crystal, symmetry, functional, calculated smallest direct gap [eV]
rhombohedral BaIn2O6Pb, #148, PBEsol, 1.910
tetragonal CuScTe2, #122, PBEsol, 1.101